{"formula": "HfTi₄N₆", "sg": "Cmcm", "case": "dilute limit of As doping", "xc": "r2SCAN", "heat of solution of As on N's site [eV]": 4.87, "heat of solution of As on N's site at saturation [eV]": 4.87, "change of volume by one atom of As on N's site [Å³]": 13.8}
{"formula": "Ce₂Y₂O₇", "sg": "Fd3̄m", "case": "(111) surface", "xc": "r2SCAN", "surface energy [J/m2]": 0.5}
{"formula": "Cu2HgSnS4", "sg": "I-42m", "xc": "r2SCAN", "bulk modulus [GPa]": 71}
{"formula": "Mg₂HgF₆", "sg": "P3̄1m", "xc": "HSE06", "calculated least direct gap [eV]": 5.80, "calculated band gap with spin-orbit coupling [eV]": 4.93}
{"formula": "Sc₅WRu₆", "sg": "Cmmm", "xc": "r2SCAN", "bulk modulus [GPa]": 175}
{"formula": "Li₂Ta₃N₅", "sg": "C2/m", "case": "neutral nitrogen monovacancy, N-rich regime", "xc": "r2SCAN", "formation energy [eV]": 2.8}
{"formula": "ZnGaAlSe₄", "sg": "I4̄", "xc": "r2SCAN", "shear modulus [GPa]": 27, "Young's modulus [GPa]": 68}
{"formula": "V₅CAs₃", "sg": "P6₃/mcm", "case": "(101̄0) surface", "xc": "r2SCAN", "work function [eV]": 4.7}
{"formula": "Sc6O", "sg": "P-31m", "xc": "PBEsol", "density [g/cm³]": 3.37, "energy above competing phases [meV/atom]": 21, "states at Fermi level [per eV per atom]": 1.47}
{"formula": "Be2SnGeAs4", "sg": "I-4", "xc": "r²SCAN with spin-orbit coupling", "valley splitting of the valence edge in r2SCAN [meV]": 0.000}
{"formula": "Mn9Co4Ga11", "sg": "C2/m", "case": "(100) surface", "xc": "r2SCAN", "remark": "perhaps lowered by a distortion", "surface energy [J/m2]": 1.2}
{"formula": "Cr₅N₆", "sg": "P6₃/mcm", "xc": "r²SCAN+U", "formation energy [eV/atom]": -0.2}
{"formula": "Tc3Ni9Ga3Al", "sg": "P4/mmm", "xc": "r2SCAN", "largest atomic moment [μB]": 1.01, "magnetisation [T]": 0.00, "size of the spin polarisation at Fermi level [%]": 0.00}
{"formula": "Sc₆Mg₂C", "sg": "Fm3̄m", "case": "(110) surface", "xc": "r²SCAN+rVV10", "work function [eV]": 3.4}
{"formula": "Fe₂Co₂Ge", "sg": "R3̄m", "xc": "r2SCAN", "bulk modulus [GPa]": 184}
{"formula": "Mg₂Hg₂CdSe₅", "sg": "I4̄m2", "xc": "HSE06", "calculated band gap [eV]": 1.3}
{"formula": "LaCuOTe", "sg": "P2₁/m", "case": "spin-unpolarized", "xc": "r2SCAN", "density [g/cm³]": 7.02, "cohesive energy [eV/atom]": 5.32}
{"formula": "Cu₆MgS₆", "sg": "R3̄m", "xc": "HSE06", "calculated band gap [eV]": 0.0}
{"formula": "Ti3InC4", "sg": "Pm-3m", "xc": "r2SCAN", "density [g/cm³]": 5.77, "energy above competing phases [meV/atom]": 576, "cohesive energy [eV/atom]": 6.02, "states at Fermi level [per eV per atom]": 0.24}
{"formula": "La₂Cu₂Ga", "sg": "Immm", "case": "(001) surface", "xc": "RPBE", "adsorption energy of H by RPBE [eV]": -0.52, "adsorption energy of OH by RPBE [eV]": -2.04, "adsorption energy of H less that of OH by RPBE [eV]": 1.52}
{"formula": "Cd₂Ge₂As₃P", "sg": "C2", "case": "temperature: 300", "xc": "Boltzmann equation in PET-MAD, on a structure that the potential relaxed and DFT didn't", "share of the lattice thermal conductivity that is tunnelling between modes at 300 K by the Boltzmann equation in a learned potential [%]": 1.00, "share of the heat-carrying phonons' scattering that is by four-phonon collisions at 300 K by the Boltzmann equation in a learned potential [%]": 11.0, "free path beyond which half of the heat is carried at 300 K by the Boltzmann equation in a learned potential [nm]": 203.4, "lattice thermal conductivity along a at 300 K by the Boltzmann equation in a learned potential [W/(m K)]": 7.89, "lattice thermal conductivity along b at 300 K by the Boltzmann equation in a learned potential [W/(m K)]": 7.13, "lattice thermal conductivity along c at 300 K by the Boltzmann equation in a learned potential [W/(m K)]": 7.91}
{"formula": "MgCd₂ZnTe₄", "sg": "I4̄", "xc": "r²SCAN with spin-orbit coupling", "valley splitting of the valence edge in r2SCAN [meV]": 0.000}
{"formula": "SrAgSF", "sg": "P4/nmm", "xc": "r²SCAN+rVV10", "shear modulus [GPa]": 34, "Young's modulus [GPa]": 87}
{"formula": "La₂ZrN", "sg": "Immm", "case": "(001) surface", "xc": "r²SCAN+rVV10", "surface energy [J/m2]": 0.7}